Simulation summary

| formula | case | method | remark | bond strength as the dissociation enthalpy at T = 298 K [kJ/mol] | ΔG (298 K, 1 bar) [kJ/mol] | ΔG (500 K, 1 bar) [kJ/mol] | ΔG (700 K, 1 bar) [kJ/mol] |
|---|---|---|---|---|---|---|---|
| gas-phase reaction GaMe2(NEt2) → GaMe(NEt2) + Me | - | ωB97M-V//PBE0-D3(BJ) | not checked against measurements | 323.7 | 276 | 242 | 208 |
| gas-phase reaction Cu(hfac)2 → Cu(hfac) + hfac | hfac: hexafluoroacetylacetonato | ωB97M-V//PBE0-D3(BJ) | not checked against measurements | 304.7 | 239 | 191 | 144 |